{"formula": "monoclinic O8Ti3Zr", "sg": "Cm", "xc": "rVV10", "computed VBM–CBM gap [eV]": 2.8}
{"formula": "orthorhombic AlAs2I2V", "sg": "Amm2", "case": "uniaxial strain ε = -3% along [100]", "xc": "PBE+D3(BJ)", "DOS within ~0.4 eV of EF [states/eV per atom]": 0.486, "maximum spin magnetic moment on a single atom [μ_B]": 2.303, "strain energy [meV per atom]": 4.084, "uniaxial stress (+ tensile, − compressive) [GPa]": -1.808}
{"formula": "tetragonal AuGa2", "sg": "P4/mmm", "xc": "DFT (PBE)", "formation enthalpy [eV/atom]": -0.1}
{"formula": "orthorhombic O6Sr2TaY", "sg": "Amm2", "xc": "DFT (PBE)", "remark": "doubtful", "average electron effective mass [m0]": 2.93}